DFT results

Crystal, Case, Theory, Remark, Result
amorphous InGaZnO4 of low density (5.24 g/cm³), "Zn atom (bonded to 4 O; 3.54 Å from the defect) at interstitial H (charge +1; as a hydroxyl; nearest metals Ga at 2.3 Å, Zn at 2.6 Å, Zn at 2.8 Å, Ga at 3.3 Å and In at 3.5 Å)", HSE06 on r2SCAN geometries, such values missed their lab check; a learned potential made the glass, quadrupole coupling C_Q of ⁶⁷Zn -17.9 MHz
amorphous In-Ga-Zn-O (In:Ga:Zn = 1:1:2), "Zn atom (bonded to 3 O; to 4 O without the defect; 1.84 Å from the defect) at an O vacancy (charge 0; the missing O was bonded to 1 In and 2 Zn; nearest metals In at 1.8 Å, Zn at 1.8 Å, Zn at 2.2 Å, Zn at 2.8 Å and In at 3.4 Å)", LAK on r2SCAN geometries, such values missed their lab check; a learned potential made the glass, quadrupole coupling C_Q of ⁶⁷Zn 25.2 MHz
amorphous In-Ga-Zn-O (In:Ga:Zn = 1:1:4), "Zn atom (bonded to 4 O; 3.51 Å from the defect) at interstitial H (charge -1; as H on metal; nearest metals Zn at 1.7 Å, Zn at 1.7 Å, In at 2.8 Å, Ga at 3.0 Å and Zn at 3.4 Å)", r²SCAN, such values missed their lab check; a learned potential made the glass; usually not the lowest form at this charge, quadrupole coupling C_Q of ⁶⁷Zn 20.2 MHz; field-gradient asymmetry η 0.69
amorphous In-Ga-Zn-O (In:Ga:Zn = 2:2:1), "Zn atom (bonded to 4 O; 3.14 Å from the defect) at interstitial H (charge -1; as a hydroxyl; nearest metals In at 2.6 Å, In at 2.6 Å, In at 2.8 Å, Zn at 3.1 Å and In at 3.2 Å)", HSE06 on r2SCAN geometries, "such values missed their lab check; a learned potential made the glass; metals trap two of the electrons, and in HSE06 such forms are almost never as stable as charge +1; includes a lasting rearrangement of the glass", quadrupole coupling C_Q of ⁶⁷Zn -30.5 MHz
amorphous indium-zinc oxide (1:5 In:Zn), "Zn atom (bonded to 5 O; to 4 O without the defect; 3.60 Å from the defect) at an O vacancy holding one H (charge -1; as H on metal; the missing O was bonded to 4 Zn; nearest metals Zn at 1.8 Å, Zn at 1.9 Å, Zn at 2.2 Å, Zn at 2.8 Å and Zn at 3.4 Å)", HSE06 on r2SCAN geometries, "such values missed their lab check; a learned potential made the glass; it may ionize in a larger cell; metals trap two of the electrons, and in HSE06 such forms are almost never as stable as charge +1", quadrupole coupling C_Q of ⁶⁷Zn 20.7 MHz
amorphous indium-zinc oxide (1:3 In:Zn), "Zn atom (neighbours O at 1.84, 1.89 and 1.97 Å; nearest metal Zn at 2.80 Å; 2.35 Å from the defect) at an O vacancy (charge +2; the missing O was bonded to 2 In and 1 Zn; nearest metals In at 2.3 Å, Zn at 2.3 Å, In at 2.7 Å, Zn at 2.8 Å and Zn at 2.9 Å)", LAK on r2SCAN geometries, such values missed their lab check; a learned potential made the glass, quadrupole coupling C_Q of ⁶⁷Zn 53.9 MHz; field-gradient asymmetry η 0.44
amorphous Ga-Zn oxide (Ga:Zn = 1:2), "Zn atom (bonded to 4 O; 2.96 Å from the defect) at an O vacancy holding one H (charge -1; as H on metal; the missing O was bonded to 1 Ga and 3 Zn; nearest metals Zn at 1.5 Å, Zn at 1.6 Å, Zn at 1.8 Å, Zn at 2.0 Å and Zn at 3.3 Å)", HSE06 on r2SCAN geometries, "such values missed their lab check; a learned potential made the glass; metals trap two of the electrons, and in HSE06 such forms are almost never as stable as charge +1", quadrupole coupling C_Q of ⁶⁷Zn 20.8 MHz
amorphous In-Ga-Zn-O (In:Ga:Zn = 2:1:2), "Zn atom (bonded to 6 O at 2.00 to 2.49 Å), quenched, defect-free, sample ID 3", HSE06 on r2SCAN geometries, such values missed their lab check; a learned potential made the glass, quadrupole coupling C_Q of ⁶⁷Zn 13.9 MHz
amorphous In-Ga-Zn-O (In:Ga:Zn = 2:1:3), "Zn atom (neighbours O at 1.92, 2.01 and 2.13 Å; H at 1.59 Å; nearest metal Zn at 2.86 Å; 1.59 Å from the defect) at interstitial H (charge -1; as H on metal; nearest metals Zn at 1.6 Å, Zn at 1.7 Å, In at 2.9 Å, In at 3.1 Å and Zn at 3.3 Å)", HSE06 on r2SCAN geometries, such values missed their lab check; a learned potential made the glass; usually not the lowest form at this charge, quadrupole coupling C_Q of ⁶⁷Zn 26.2 MHz; field-gradient asymmetry η 0.80
amorphous In-Ga-Zn oxide (In:Ga:Zn = 1:3:6), "Zn atom (bonded to 4 O; 2.70 Å from the defect) at interstitial H (charge -1; as H on metal; nearest metals Zn at 1.7 Å, Zn at 1.7 Å, Ga at 2.6 Å, Zn at 2.7 Å and Ga at 3.0 Å)", r²SCAN, such values missed their lab check; a learned potential made the glass; usually not the lowest form at this charge, quadrupole coupling C_Q of ⁶⁷Zn 33.3 MHz; field-gradient asymmetry η 0.38
amorphous indium-zinc oxide (1:1 In:Zn), "Zn atom (bonded to 4 O at 1.99 to 2.05 Å), quenched, defect-free, sample ID 3", LAK on r2SCAN geometries, "such values missed their lab check; a learned potential made the glass; the sign means little, as η is near 1", quadrupole coupling C_Q of ⁶⁷Zn 21.5 MHz
amorphous In-Ga-Zn oxide (In:Ga:Zn = 5:1:6), "Zn atom (bonded to 5 O at 1.98 to 2.43 Å), defect-free, quenched sample 4", r2SCAN with semicore states, such values missed their lab check; a learned potential made the glass, quadrupole coupling C_Q of ⁶⁷Zn 26.2 MHz
amorphous Ga-Zn oxide (Ga:Zn = 1:5), "Zn atom (bonded to 4 O; 2.11 Å from the defect) at an O vacancy (charge +2; the missing O was bonded to 4 Zn; nearest metals Zn at 2.1 Å, Zn at 2.3 Å, Zn at 2.3 Å, Zn at 2.4 Å and Zn at 2.9 Å)", LAK on r2SCAN geometries, such values missed their lab check; a learned potential made the glass, quadrupole coupling C_Q of ⁶⁷Zn 42.3 MHz
amorphous In-Ga-Zn-O (In:Ga:Zn = 4:1:1), "Zn atom (bonded to 4 O; 3.76 Å from the defect) at interstitial H (charge -1; as H on metal; nearest metals In at 1.8 Å, Zn at 2.1 Å, In at 2.6 Å, Zn at 2.8 Å and In at 3.0 Å)", LAK on r2SCAN geometries, such values missed their lab check; a learned potential made the glass; usually not the lowest form at this charge, quadrupole coupling C_Q of ⁶⁷Zn -18.8 MHz
amorphous In-Ga-Zn oxide (In:Ga:Zn = 3:1:2), "Zn atom (bonded to 4 O; 3.87 Å from the defect) at an O vacancy holding two H (charge +2; as one H on metal and a hydroxyl; the missing O was bonded to 2 In, 1 Ga and 1 Zn; nearest metals In at 2.0 Å, In at 2.2 Å, Ga at 2.2 Å, Zn at 2.9 Å and Ga at 3.4 Å)", HSE06 on r2SCAN geometries, "such values missed their lab check; a learned potential made the glass; the sign means little, as η is near 1", quadrupole coupling C_Q of ⁶⁷Zn -26.4 MHz
amorphous In-Ga-Zn-O (In:Ga:Zn = 4:2:3), "Zn atom (bonded to 3 O; 3.78 Å from the defect) at an O vacancy (charge 0; the missing O was bonded to 2 In and 2 Zn; nearest metals In at 2.1 Å, Zn at 2.1 Å, Zn at 2.6 Å, In at 3.2 Å and In at 3.5 Å)", HSE06 on r2SCAN geometries, such values missed their lab check; a learned potential made the glass; it may ionize in a larger cell; includes a lasting rearrangement of the glass, quadrupole coupling C_Q of ⁶⁷Zn 50.9 MHz